* aqueous [SbOF4(OH)]²⁻ ion, six-coordinate octahedral, total spin 0: ωB97M-V/SMD//B3LYP-D4 with no outer waters Sb IAO atomic charge 2.47 e, ⟨q_IAO⟩ of the F ligands -0.67 e, net charge of the coordinated OH group in the intrinsic atomic orbital basis -0.55 e, q_IAO(O_oxo) -1.22 e, intrinsic atomic orbital (IAO) charge of the most positive hydrogen 0.397 e